| Compound | Theory | Remark | Silicon-bromine distance in the activated complex (bond being broken) [Å] | Magnitude of the TS imaginary frequency with the slab atoms held fixed [cm-1] | net charge on the adsorbate at the saddle point (Bader partitioning) [e] | Change in forward activation energy on including zero-point energy [eV] |
|---|---|---|---|---|---|---|
| bromine transfer from adsorbed SiBr$_3$CH$_3$ to the Si-terminated (10$\bar{1}$1) surface of hexagonal MoSi$_2$ to form adsorbed SiBr$_2$CH$_3$ | rev-vdW-DF2 | the surface itself rearranges | 2.57 | 76 | -0.26 | -0.03 |